First-principles data

Task: estimate the optPBE-vdW result for the Cu(Ag) defect in Au5AgGa2 (I4/mcm) (1 out of 4) (remark: doubtful: it includes the strain energy of another functional's geometry).
Answer: substitution energy E_sub 0.07 eV

Q: What does LDA give for a (0 0 1)-oriented CaSn2Te3 surface (Immm) (13.4 Å thick film)?
A: The IP is 4.95 eV.

Task: estimate the rVV10 result for a sheet of Hf2TaS5Te (Cm) (1 layer).
Answer: cleavage energy Ecl 0.38 J/m^2

Task: estimate the HSE12s result for a (101) film of Zr6C2N (film thickness ca. 10 Å, Miller indices {301} referred to the underlying tetragonal lattice).
Answer: calculated energy band gap 0.00 eV

Task: estimate the PBEsol+D3 result for Li2PbS2Se (Cmc21) (remark: doubtful: it includes the strain energy of another functional's geometry).
Answer: formation energy from the elements -0.76 eV/atom

Task: estimate the PBEsol result for the (10-10) surface of V3Mo2Cr4 (P-3m1) (7.2 Å film).
Answer: surface energy σ 3.56 J/m^2

Task: estimate the r2SCAN result for wolframite-type ferrous molybdate.
Answer: a 4.628 Å, b-axis lattice constant 5.643 Å, c-axis length 4.913 Å, theoretical density 5.586 g/cc, nearest-neighbor distance averaged over all atoms 1.879 Å and β (conventional cell) 90.22 deg
Experimentally, FeMoO4 (β (MnMoO4 type, monoclinic), C2/m) has a density of 4.368 g/cm³ (X-ray density).

Task: estimate the r2SCAN result for the Br(Te) defect in NaCl-type gallium(II) telluride (1 out of 27) (remark: doubtful).
Answer: electronic density of states near the Fermi level (within about 0.4 eV) 0.453 states/eV per atom

Task: estimate the r2SCAN result for a (11-20)-oriented IrCo2NiGa4 surface (R-3m) (10.3 Å thick film).
Answer: surface energy σ 1.40 J/m^2

Q: What does DD-RSH-CAM give for the Hg(Ga) defect (site 2 of 2) in CdGa4O7 (C2/c) (1 out of 8)?
A: The calculated energy gap between occupied and unoccupied states is 3.702 eV, the total magnetization of the cell is 1 Bohr magnetons and the highest spin magnetic moment among all atomic sites is 0.704 Bohr magnetons.

Q: What does r2SCAN+D3(BJ) give for Na2LiSc6Nb3N12 (Fmm2)?
A: The V/N is 11.2 Å^3/atom.

Task: estimate the HSE06 result for Cu3AsS4 (P-43m).
Answer: electronic density of states near the Fermi level (within about 0.4 eV) 0.158 states/eV per atom

Q: What does LDA give for the Hg(In) defect (4-fold site) in ordered In1.5Al0.5Se3 (Cm) (1 out of 12) (remark: doubtful)?
A: The total magnetization of the cell is 0.000 Bohr magnetons and the highest spin magnetic moment among all atomic sites is 0.000 Bohr magnetons.

Task: estimate the PBEsol+SOC result for Li4NpO5 (I4/m) (remark: doubtful: the moment doesn't fit the electron count, so bands are partly filled on this k-mesh).
Answer: highest spin magnetic moment among all atomic sites 0.957 Bohr magnetons and largest magnitude of the atomic orbital moment μL 0.629 Bohr magnetons

Q: What does r2SCAN give for the In(Au) (q = 0) defect (10-fold site) in Au4In2Sb (P2_1/m) (28-atom simulation cell)?
A: The mean outward NN displacement Δr around the defect is 0.065 Å and the maximum host-atom displacement is 0.293 Å.

Task: estimate the SG4 result for the (11-20) surface of PtCu4Ga (P-3m1) (6.2 Å film).
Answer: calculated energy band gap 0.00 eV